| crystal | space group | system | functional | result |
|---|---|---|---|---|
| delafossite copper indium oxide | - | O 1s core level, reference: IrO2, in space group 136 | r²SCAN | core-electron binding energy (CEBE) measured from the VB top 530.04 eV; XPS chemical shift 0.04 eV; core-level shift in the initial-state approximation -1.19 eV; screening correction to the initial-state core-level shift 1.23 eV |
| TaSbO4 | Pnna | Sb 3d5/2 core level | HSE06 | core-electron binding energy (CEBE) measured from the VB top 525.60 eV |